Calculated properties

| Compound | Symmetry | System | Theory | Remark | Substitution energy [eV] |
|---|---|---|---|---|---|
| AlCoMn2 | F-43m, no. 216 | Zr-on-Mn substitution (next to 4 Co and 4 Mn), 1 out of 16 | PET-OMat-S (machine-learned potential) | - | 0.13 |
| Hg2Cd3SeTe4 | R3m, no. 160 | As-on-Te substitution (next to 1 Cd and 3 Hg), 1 out of 16 | SevenNet-0 (machine-learned potential) | - | 0.61 |
| stannite-type ZnCu2GeTe4 | - | Sn-on-Cu substitution, 1 out of 8 | r²SCAN+SOC | doubtful: it includes the strain energy of another functional's geometry | 1.68 |
| Al2In2As3Sb | P3m1, no. 156 | Ge-on-Sb substitution, 1 out of 4 | r²SCAN | - | 0.94 |
| Pd3RhTe6 | R3, no. 146 | Ni-on-Pd substitution (site 2 of 3), 1 out of 12 | MACE-MPA-0 (machine-learned potential) | - | 0.49 |
| PtAgO2 | P2/m | Cd substituting for Ag (site 2 of 2), 1 in 6 | r²SCAN | - | -0.47 |
| Ge4SiC | I-4m2 | Sb substituting for Ge (next to 2 C and 2 Ge), 1 in 20 | HSE | - | 0.89 |
| Cu2CdSnS2Se2 | C2 | Ga substituting for Sn, 1 in 4 | optB88-vdW | doubtful: it includes the strain energy of another functional's geometry | -0.55 |